Computed values

Pb₂SnSSe₂ (010) surface (Imm2, no. 44), slab thickness = 12.0 Å
functional: PET-OMAD-S (machine-learned potential)
surface energy per unit area: 0.19 J m⁻²